formula & space group & case & method & work function [eV] \\
\hline
RuIr & #51 & (0 0 1) face, 9.4 Å film & r2SCAN meta-GGA & 5.4 \\
ScHfN₂ & #123 & (1 1 0) face, 11.2 Å film & r2SCAN meta-GGA & 1.9 \\